First-principles data

[DFT-r2SCAN] stannite copper zinc silicon selenide: percent change in lattice parameter a per 1% change in volume = 0.33, percentage change in lattice constant c for a volume change of 1% = 0.33